amorphous SiO2 with 4.1×10¹⁴ OH/cm², reaction O-H* + O-GeI3* → (O)2GeI2* + HI (later ligand exchange; following O-H* + GeI4 → O-GeI3* + HI; the grafted Ge is bonded to one O of the surface), 1.45 nm² cell
functional: transition-state theory on r2SCAN+rVV10
remark: this method missed its lab check on barriers; one patch of a glass that a learned potential made
log10 k (k in s⁻¹) at 100 °C: -6.7
log10 k (k in s⁻¹) at 200 °C: -2.8
log10 k (k in s⁻¹) at 300 °C: -0.2
log10 k (k in s⁻¹) at 400 °C: 1.6